Computed values

formula, symmetry, theory, unscreened Drude ħω_p [eV], smallest principal value of unscreened ħω_p [eV], lowest plasmon energy ħω_pl [eV], negative of the ratio of the real to the imaginary part of the permittivity at 633 nm, absorptance averaged over the solar spectrum in the opaque limit [%], light transmittance τv of a 10 nm layer [%]
orthorhombic Sr3Pt4Ga4, No. 71, r2SCAN, 4.48, 4.02, 11.88, 0.49, 37, 36
orthorhombic Ba3MgIn, No. 63, r2SCAN, 2.31, 1.22, 8.37, 0.24, 42, 35